Calculated properties

| Compound | Functional | Remark | Zero-point energy shift of the penetration transition state relative to the free-gas limit [eV] |
|---|---|---|---|
| one He atom on free-standing monolayer 1H-WS2 with a vacancy of one W and three of its S neighbours (cut from the upper face) | r2SCAN+rVV10 | the defect has reconstructed, with an atom moved to another site | 0.074 |